| crystal | case | method | remark | result |
|---|---|---|---|---|
| Pt_2 cluster on monolayer WSe2 | non-reacted adsorption configuration | PBEsol | the same calculation in r2SCAN+rVV10 missed its lab check; the flat form isn't level | energy of the heaped or upright form less the flat-lying form 0.33 eV |
| an O vacancy in amorphous In-Ga-Zn oxide (In:Ga:Zn = 1:3:2) | mean over sites | r2SCAN | a learned potential made the glass; not checked against measurements; the RPA puts such levels lower in energy | charge-state transition level (+2/0) under the CBM 0.04 eV; CTL (+2/0) depth from the CBM, including any downhill hop at each charge -0.08 eV; depth of the +2/0 charge-transition level below the conduction-band minimum, same site for both charge states 0.12 eV |
| the reaction AlH2(iPr-amd)* → AlH2* + iPr-amd* on Cu(111) | iPr-amd: N,N'-diisopropylacetamidinate | harmonic transition-state theory on r2SCAN+rVV10//rev-vdW-DF2 | the same calculation in rev-vdW-DF2 missed its lab check on barriers; only an estimate, as no saddle converged | log10 k_fwd (s⁻¹) at 200 °C -8.0; log10 k_fwd (s⁻¹) at 300 °C -4.8; log10 k_fwd (s⁻¹) at 400 °C -2.4; log10 kb (s⁻¹ per site, unit coverages) at 300 °C 6.6; log10 of the reaction probability per incident gas molecule at 300 °C -3.2 |
| clean m-ZrO2(-111) | etch step *OH + *OH → *O + H2O(g) (H2O forming from OH and a neighbouring OH; once the site has reacted with 2 HBr), in-plane supercell area: 1.33 nm2 | RPBE//r2SCAN+rVV10 | not checked against measurements; a better way to the gas may need less | energy to desorb the gaseous product 1.03 eV |
| Si-rich a-SiN:H with 13 at.% H (Si52N56H16 model) | reaction Si-H + HF → Si-F + H2 of one molecule with one Si-H bond, at one Si–H bond of length 1.47 Å chosen for a low saddle-point energy, with nearest neighbours 1 H and 3 N for the attacked atom and 1 Si for the leaving atom | transition-state theory on r2SCAN+rVV10 | not checked against measurements; the glass is a bond-switching model; the highest of 2 saddles; the H passes by way of another atom; no tunnelling or back reaction | pre-exponential factor including the ZPE term at 25 °C (log10 of the value in s⁻¹) 13.0; log10 of the reaction rate constant k in s⁻¹ at 400 °C, starting from the molecular precursor state beside the bond 12.3; log10 of the reaction rate per bond in s⁻¹ at 400 °C, in equilibrium with the gas at 1 bar -2.2; pre-exponential factor including the ZPE term at 400 °C (log10 of the value in s⁻¹) 12.8; log10 of the reaction rate constant k in s⁻¹ at 900 °C, starting from the molecular precursor state beside the bond 12.5; log10 of the reaction rate per bond in s⁻¹ at 900 °C, in equilibrium with the gas at 1 bar 0.9 |
| dissociation of adsorbed CH2CO into adsorbed CH2C and O on Ni(111) | - | optB88-vdW//rev-vdW-DF2 | not checked against measurements | ΔE_rxn (species adsorbed separately) -0.53 eV |
| low-density amorphous InGaZnO4 (5.53 g/cm³) | O atom (bonded to 1 In, 1 Ga and 1 Zn; to 2 In, 1 Ga and 1 Zn without the defect; 2.18 Å from the defect) at an O vacancy holding one H (charge -1; as H on metal; the missing O was bonded to 2 In and 1 Ga; nearest metals In at 1.9 Å, Ga at 1.9 Å, In at 2.1 Å, Zn at 3.9 Å and Zn at 3.9 Å) | LAK on r2SCAN geometries | such values missed their lab check; a learned potential made the glass; metals trap two of the electrons, and in HSE06 such forms are almost never as stable as charge +1 | ¹⁷O quadrupolar coupling constant C_Q 2.90 MHz |
| AlHMe2 adsorbed on bare Ru(0001) | undissociated, 0.99 molecules/nm² | rev-vdW-DF2 | at best metastable, as a reacted form is lower in r2SCAN+rVV10 | d_min(Al_ads-Ru_surf) 2.49 Å |
| the reaction COH* → OH* + C* on Al/Sc-terminated Al3Sc(111) | - | rev-vdW-DF2 | this method missed its lab check; no saddle, as the path falls straight to the products | activation energy along the proposed path, from the adsorbed reactant 0.47 eV |
| BH2OH adsorbed on the Mo (111) facet | - | detailed balance with unit sticking on optB88-vdW//rev-vdW-DF2 | the same calculation in rev-vdW-DF2 missed its lab check on binding energies | lg(k_des/s⁻¹) at T = 200 °C -1.5; lg(k_des/s⁻¹) at T = 300 °C 1.8; lg(k_des/s⁻¹) at T = 400 °C 4.0 |
| clean Si-Co-Si trilayer-terminated CoSi2(111) | C atom (in C2H5Zn; bonded to 3 H and C) of reacted ZnEt2 (split into C2H5Zn (on Co and Si) and C2H5 (on Si)), areal coverage of 0.91 per square nanometer | RPBE ΔSCF on r2SCAN+rVV10 geometries | not checked against measurements; other products may be lower | C 1s binding energy shift relative to C bonded to 3 H and C in gas-phase diethylzinc, after adding the work function of the adsorbate-free surface -1.44 eV |
| an isolated pair of neutral C and In atoms | lowest electronic state found, spin-unrestricted | scalar-relativistic r2SCAN | - | ⟨S²⟩ at 1.6 Å 0.79; ⟨S²⟩ at 1.8 Å 3.76; ⟨S²⟩ at 2 Å 3.76 |